DFT results

## T-phase (P42/nmc) ZrO₂ (001) film with 6 layers of metal ions and vacuum on both sides, indexed on a 3.6 × 3.6 × 5.2 Å cell, with 3 H2O taken up on each face per 26 Å² cell
r²SCAN+rVV10 results
remark: not checked against measurements; the film left that phase as it relaxed, and what it became depends on the search; some molecules are loosely bound and turn easily; sensitive to the arrangement of H
mean cation Bader charge in cation layer 1 (counted from the face with the higher vacuum level): 2.67 e
mean cation Bader charge in cation layer 2 (counted from the face with the higher vacuum level): 2.67 e
mean cation Bader charge in cation layer 3 (counted from the face with the higher vacuum level): 2.67 e
mean cation Bader charge in cation layer 4 (counted from the face with the higher vacuum level): 2.67 e
mean cation Bader charge in cation layer 5 (counted from the face with the higher vacuum level): 2.68 e
mean cation Bader charge in cation layer 6 (counted from the face with the higher vacuum level): 2.67 e